## Si_Ga defect near the interface of SiO2 with the polar faces of GaN, GaN (0001) Ga-face against SiO2, interface 1, 3.3 Å into GaN, site bonded to 4 N
TASK results
remark: one site in one model; shallow levels aren't counted
stable charge with the Fermi level at the VBM of GaN: 1 e
stable charge with the Fermi level at the CBM of GaN: 0.00 e

## Se-for-N substitution at a threefold N bonded to three Ga, close to the interface between Si3N4 and the polar faces of GaN, N-face GaN(000-1)/Si3N4, interface no. 2, 1.1 Å on the GaN side
HSE06 results
remark: one site in one model; shallow levels aren't counted; the defect moves or rebonds away from this site; its depth differs with its charge
stable charge with the Fermi level at the VBM of GaN: 2 e
stable charge with the Fermi level at the CBM of GaN: 0.00 e